Simulation summary

ScAlN₂ (#141) / r2SCAN+rVV10 (remark: doubtful: it includes the strain energy of another functional's geometry) / energy relative to the C2/m phase: -15.49 meV per atom